{"formula": "MnTeF", "sg": "P3m1", "xc": "r²SCAN+rVV10", "remark": "not the ground state; without LO-TO splitting", "highest zone-center phonon frequency [cm⁻¹]": 272}
{"formula": "TaMo5", "sg": "Cmmm", "xc": "SevenNet-l3i5 (machine-learned potential)", "remark": "without LO-TO splitting", "highest zone-center phonon frequency [cm⁻¹]": 214}
{"formula": "CsNaPdH2", "sg": "I4mm", "case": "+0.75% (001) biaxial strain", "xc": "r2SCAN meta-GGA", "remark": "without LO-TO splitting", "highest zone-center phonon frequency [cm⁻¹]": 1758}
{"formula": "SrPb3Te4", "sg": "Cmmm", "xc": "r2SCAN meta-GGA", "remark": "without LO-TO splitting", "highest zone-center phonon frequency [cm⁻¹]": 124}
{"formula": "K2CdSiS4", "sg": "I-42m", "xc": "HSE06 hybrid DFT", "remark": "without LO-TO splitting", "highest zone-center phonon frequency [cm⁻¹]": 508}
{"formula": "K2PdH6", "sg": "Fm-3m", "xc": "DFT (PBEsol)", "remark": "without LO-TO splitting", "highest zone-center phonon frequency [cm⁻¹]": 1955}
{"formula": "ScGa2AlN4", "sg": "P-4m2", "xc": "MACE-MPA-0 (machine-learned potential)", "remark": "without LO-TO splitting", "highest zone-center phonon frequency [cm⁻¹]": 722}
{"formula": "yttrium(III) telluride", "sg": "Fddd", "xc": "HSE06 hybrid DFT", "remark": "without LO-TO splitting", "highest zone-center phonon frequency [cm⁻¹]": 190}
{"formula": "SrCaSb", "sg": "I4/mmm", "case": "at p = 4 GPa", "xc": "DFT (PBEsol)", "remark": "without LO-TO splitting", "highest zone-center phonon frequency [cm⁻¹]": 231}
{"formula": "La3In2Ga", "sg": "P-3m1", "xc": "PET-OMAD-S (machine-learned potential)", "remark": "without LO-TO splitting", "highest zone-center phonon frequency [cm⁻¹]": 130}
{"formula": "TlO3Cl", "sg": "R3m", "xc": "DFT (PBEsol)", "remark": "without LO-TO splitting", "highest zone-center phonon frequency [cm⁻¹]": 887}
{"formula": "In4PAs2Sb", "sg": "Pmm2", "xc": "r2SCAN meta-GGA", "remark": "without LO-TO splitting", "highest zone-center phonon frequency [cm⁻¹]": 305}